Compound & Space group & Functional & min. optical phonon freq. at Γ (imag. as negative) [cm⁻¹] \\
\hline
Al$_{5}$Ni$_{4}$Co & P4/mmm & SevenNet-0 (machine-learned potential) & 73.89 \\